Simulation summary

Formula & Space group & Theory & Hole eff. mass (directional harmonic avg.) [mₑ] \\
\hline
ordered Al0.5Sc0.25In0.25N & No. 160 & LDA (VWN) & 0.700 \\
LaAgSTe & No. 14 & WC & 0.323 \\
cubic BSb & - & PBE & 0.205 \\
ordered BaSn0.5Ge0.5F4 & No. 99 & rVV10 & 3.178 \\